1. hexagonal GaN, Fe–vacancy complex (Fe(Ga)–V(N)): HSE06 association energy for E_F at the VBM (positive = bound) 0.11 eV, association energy for E_F at midgap (positive = bound) 0.16 eV, association energy for E_F at the CBM (positive = bound) 1.77 eV, association energy for neutral pair from neutral constituents (positive = bound) 1.65 eV
2. CoGe2 (space group Cmce), (201) surface, ending in Ge over Co2Ge2: r²SCAN out-of-plane displacement of outer germanium atoms (positive away from the slab centre) -0.07 Å